First-principles data

[DFT (r2SCAN)] GaAl7N8 (Cm), C on Al's site, an ordered alloy, on the 4b site with 4 N neighbours at a mean 1.89 Å: C site-projected magnetic moment inside the PAW augmentation sphere, defect charge -2 = 0.43 μ_B